DFT results

Within RPBE, H migration by the interstitial mechanism in Co (Fm-3m) (ferromagnetic, at the highest saddle for diffusion in three dimensions, H next to 3 Co) is found to have a vibrational quantum of H for the lower of two modes orthogonal to the reaction coordinate (rigid host) of 193 meV and a vibrational quantum of H for the higher of two modes orthogonal to the reaction coordinate (rigid host) of 193 meV.

Within r²SCAN, one H atom captured by the Ti monovacancy in Al3Ti (I4/mmm) (H next to 1 Ti and 3 Al) is found to have a H LVM energy (lowest of 3 modes, fixed host) of 76 meV, a H LVM energy (middle of 3 modes, fixed host) of 99 meV and a highest H vibrational frequency ħω in the rigid-lattice approximation of 155 meV.